DFT results

YCuSb2 (P4/nmm), r2SCAN structure by r²SCAN + Boltzmann transport with a constant mean free path (remark: not checked against measurements) -> transverse orbital magnetoresistance Δρ/ρ (averaged over three axes, with field times mean free path at 100 T nm) 2.2 %, transverse orbital magnetoresistance Δρ/ρ (averaged over three axes, with field times mean free path at 1000 T nm) 62 %, longitudinal orbital magnetoresistance Δρ/ρ (averaged over three axes, with field times mean free path at 100 T nm) 1.5 %, longitudinal orbital magnetoresistance Δρ/ρ (averaged over three axes, with field times mean free path at 1000 T nm) 28 %
YPd2Sn (Fm-3m), r2SCAN structure by LAK + Boltzmann transport with a constant mean free path (remark: not checked against measurements; the lattice has imaginary phonons at 295 K in one or more functionals) -> transverse orbital magnetoresistance Δρ/ρ (averaged over three axes, with field times mean free path at 100 T nm) 1.2 %, transverse orbital magnetoresistance Δρ/ρ (averaged over three axes, with field times mean free path at 1000 T nm) 35 %, longitudinal orbital magnetoresistance Δρ/ρ (averaged over three axes, with field times mean free path at 100 T nm) 0.94 %, longitudinal orbital magnetoresistance Δρ/ρ (averaged over three axes, with field times mean free path at 1000 T nm) 24 %
cubic La₄As₃ (I-43d), r2SCAN-relaxed structure by r²SCAN + SOC + Boltzmann transport with a constant mean free path (remark: not checked against measurements; without dispersion, so weakly bound layers or chains may lie too far apart) -> transverse orbital magnetoresistance Δρ/ρ (averaged over three axes, with field times mean free path at 100 T nm) 2.3 %, transverse orbital magnetoresistance Δρ/ρ (averaged over three axes, with field times mean free path at 1000 T nm) 68 %, longitudinal orbital magnetoresistance Δρ/ρ (averaged over three axes, with field times mean free path at 100 T nm) 1.2 %, longitudinal orbital magnetoresistance Δρ/ρ (averaged over three axes, with field times mean free path at 1000 T nm) 14 %
monoclinic Au₄Ca₅ (P2₁/c), r²SCAN meta-GGA geometry, axes labelled b, a, c from longest to shortest by PBEsol + Boltzmann transport with a constant mean free path (remark: not checked against measurements) -> transverse orbital magnetoresistance Δρ/ρ (averaged over three axes, with field times mean free path at 100 T nm) 5.0 %, transverse orbital magnetoresistance Δρ/ρ (averaged over three axes, with field times mean free path at 1000 T nm) 97 %, longitudinal orbital magnetoresistance Δρ/ρ (averaged over three axes, with field times mean free path at 100 T nm) 3.0 %, longitudinal orbital magnetoresistance Δρ/ρ (averaged over three axes, with field times mean free path at 1000 T nm) 38 %
LaRu2Si2 (I4/mmm), r2SCAN structure by LAK + Boltzmann transport with a constant mean free path (remark: not checked against measurements) -> transverse orbital magnetoresistance Δρ/ρ (averaged over three axes, with field times mean free path at 100 T nm) 0.57 %, transverse orbital magnetoresistance Δρ/ρ (averaged over three axes, with field times mean free path at 1000 T nm) 19 %, longitudinal orbital magnetoresistance Δρ/ρ (averaged over three axes, with field times mean free path at 100 T nm) 0.18 %, longitudinal orbital magnetoresistance Δρ/ρ (averaged over three axes, with field times mean free path at 1000 T nm) 3.8 %
orthorhombic NiHfP (Pnma), r2SCAN-relaxed structure, b < a < c by r²SCAN + Boltzmann transport with a constant mean free path (remark: not checked against measurements) -> transverse orbital magnetoresistance Δρ/ρ (averaged over three axes, with field times mean free path at 100 T nm) 2.3 %, transverse orbital magnetoresistance Δρ/ρ (averaged over three axes, with field times mean free path at 1000 T nm) 52 %, longitudinal orbital magnetoresistance Δρ/ρ (averaged over three axes, with field times mean free path at 100 T nm) 1.4 %, longitudinal orbital magnetoresistance Δρ/ρ (averaged over three axes, with field times mean free path at 1000 T nm) 28 %
orthorhombic PtScP (Pnma), r2SCAN-relaxed structure, b < a < c by r²SCAN + Boltzmann transport with a constant mean free path (remark: not checked against measurements; its Fermi surface is small, so slight doping could change this greatly) -> transverse orbital magnetoresistance Δρ/ρ (averaged over three axes, with field times mean free path at 100 T nm) 4.4 %, transverse orbital magnetoresistance Δρ/ρ (averaged over three axes, with field times mean free path at 1000 T nm) 200 %, longitudinal orbital magnetoresistance Δρ/ρ (averaged over three axes, with field times mean free path at 100 T nm) 1.4 %, longitudinal orbital magnetoresistance Δρ/ρ (averaged over three axes, with field times mean free path at 1000 T nm) 33 %
tetragonal Ir₂BaB₂ (I4/mmm), r2SCAN-relaxed structure by LAK + Boltzmann transport with a constant mean free path (remark: not checked against measurements) -> transverse orbital magnetoresistance Δρ/ρ (averaged over three axes, with field times mean free path at 100 T nm) 1.3 %, transverse orbital magnetoresistance Δρ/ρ (averaged over three axes, with field times mean free path at 1000 T nm) 49 %, longitudinal orbital magnetoresistance Δρ/ρ (averaged over three axes, with field times mean free path at 100 T nm) 0.39 %, longitudinal orbital magnetoresistance Δρ/ρ (averaged over three axes, with field times mean free path at 1000 T nm) 9.9 %
Ni2Ga (P63/mmc), r2SCAN structure by PBEsol + Boltzmann transport with a constant mean free path (remark: not checked against measurements; the lattice has imaginary phonons at 295 K in one or more functionals) -> transverse orbital magnetoresistance Δρ/ρ (averaged over three axes, with field times mean free path at 100 T nm) 0.46 %, transverse orbital magnetoresistance Δρ/ρ (averaged over three axes, with field times mean free path at 1000 T nm) 17 %, longitudinal orbital magnetoresistance Δρ/ρ (averaged over three axes, with field times mean free path at 100 T nm) 0.17 %, longitudinal orbital magnetoresistance Δρ/ρ (averaged over three axes, with field times mean free path at 1000 T nm) 4.8 %
orthorhombic PtSc₂ (Pnma), r2SCAN-relaxed structure, b < a < c by r²SCAN + SOC + Boltzmann transport with a constant mean free path (remark: not checked against measurements) -> transverse orbital magnetoresistance Δρ/ρ (averaged over three axes, with field times mean free path at 100 T nm) 2.2 %, transverse orbital magnetoresistance Δρ/ρ (averaged over three axes, with field times mean free path at 1000 T nm) 61 %, longitudinal orbital magnetoresistance Δρ/ρ (averaged over three axes, with field times mean free path at 100 T nm) 0.65 %, longitudinal orbital magnetoresistance Δρ/ρ (averaged over three axes, with field times mean free path at 1000 T nm) 13 %
tetragonal PtSrGe₃ (I4mm), r2SCAN-relaxed structure by LAK + Boltzmann transport with a constant mean free path (remark: not checked against measurements) -> transverse orbital magnetoresistance Δρ/ρ (averaged over three axes, with field times mean free path at 100 T nm) 1.5 %, transverse orbital magnetoresistance Δρ/ρ (averaged over three axes, with field times mean free path at 1000 T nm) 38 %, longitudinal orbital magnetoresistance Δρ/ρ (averaged over three axes, with field times mean free path at 100 T nm) 0.62 %, longitudinal orbital magnetoresistance Δρ/ρ (averaged over three axes, with field times mean free path at 1000 T nm) 12 %
Ga (Cmcm), r2SCAN structure, axes a < c < b by r²SCAN + SOC + Boltzmann transport with a constant mean free path (remark: not checked against measurements; the lattice has imaginary phonons at 295 K in one or more functionals) -> transverse orbital magnetoresistance Δρ/ρ (averaged over three axes, with field times mean free path at 100 T nm) 1.0 %, transverse orbital magnetoresistance Δρ/ρ (averaged over three axes, with field times mean free path at 1000 T nm) 27 %, longitudinal orbital magnetoresistance Δρ/ρ (averaged over three axes, with field times mean free path at 100 T nm) 0.36 %, longitudinal orbital magnetoresistance Δρ/ρ (averaged over three axes, with field times mean free path at 1000 T nm) 9.3 %
rammelsbergite (NiAs₂) (Pnnm), r²SCAN meta-GGA geometry, axes labelled b, a, c from longest to shortest by r²SCAN + Boltzmann transport with a constant mean free path (remark: not checked against measurements) -> transverse orbital magnetoresistance Δρ/ρ (averaged over three axes, with field times mean free path at 100 T nm) 1.0 %, transverse orbital magnetoresistance Δρ/ρ (averaged over three axes, with field times mean free path at 1000 T nm) 34 %, longitudinal orbital magnetoresistance Δρ/ρ (averaged over three axes, with field times mean free path at 100 T nm) 0.46 %, longitudinal orbital magnetoresistance Δρ/ρ (averaged over three axes, with field times mean free path at 1000 T nm) 13 %
Zr5Sn3N (P63/mcm), r2SCAN structure by PBEsol + Boltzmann transport with a constant mean free path (remark: not checked against measurements) -> transverse orbital magnetoresistance Δρ/ρ (averaged over three axes, with field times mean free path at 100 T nm) 4.8 %, transverse orbital magnetoresistance Δρ/ρ (averaged over three axes, with field times mean free path at 1000 T nm) 120 %, longitudinal orbital magnetoresistance Δρ/ρ (averaged over three axes, with field times mean free path at 100 T nm) 2.0 %, longitudinal orbital magnetoresistance Δρ/ρ (averaged over three axes, with field times mean free path at 1000 T nm) 26 %
trigonal Y₂CH₂ (P-3m1), r2SCAN-relaxed structure by r²SCAN + SOC + Boltzmann transport with a constant mean free path (remark: not checked against measurements) -> transverse orbital magnetoresistance Δρ/ρ (averaged over three axes, with field times mean free path at 100 T nm) 1.4 %, transverse orbital magnetoresistance Δρ/ρ (averaged over three axes, with field times mean free path at 1000 T nm) 97 %, longitudinal orbital magnetoresistance Δρ/ρ (averaged over three axes, with field times mean free path at 100 T nm) 0.30 %, longitudinal orbital magnetoresistance Δρ/ρ (averaged over three axes, with field times mean free path at 1000 T nm) 8.8 %
cubic GaSc₃C (Pm-3m), r2SCAN-relaxed structure by PBEsol + Boltzmann transport with a constant mean free path (remark: not checked against measurements; its Fermi surface is small, so slight doping could change this greatly) -> transverse orbital magnetoresistance Δρ/ρ (averaged over three axes, with field times mean free path at 100 T nm) 5.9 %, transverse orbital magnetoresistance Δρ/ρ (averaged over three axes, with field times mean free path at 1000 T nm) 170 %, longitudinal orbital magnetoresistance Δρ/ρ (averaged over three axes, with field times mean free path at 100 T nm) 1.1 %, longitudinal orbital magnetoresistance Δρ/ρ (averaged over three axes, with field times mean free path at 1000 T nm) 8.6 %